First-principles data

* ordered Ba2In0.5Ga2.5Si (Imm2, #44): PET-OMat-S (machine-learned potential) (remark: doubtful: the cell and its end members may not have kept one structure) energy of mixing from Ba2Ga3Si and Ba2In3Si in the P-6m2 structure 7.577 meV/atom
* ordered Ba2In2.5Ga0.5Si (Imm2, #44): PET-OMat-S (machine-learned potential) (remark: doubtful: the cell and its end members may not have kept one structure) energy of mixing from Ba2Ga3Si and Ba2In3Si in the P-6m2 structure 3.856 meV/atom
* ordered Ba2In1.5Ga1.5Si (Imm2, #44): vdW-DF2 (remark: doubtful: the cell and its end members may not have kept one structure) energy of mixing from Ba2Ga3Si and Ba2In3Si in the P-6m2 structure -4.932 meV/atom